Co3PdN (Pm-3m), transition: Curie; PBE linear response, mean field; MFA Curie temperature from linear-response J$_{ij}$: 1103 K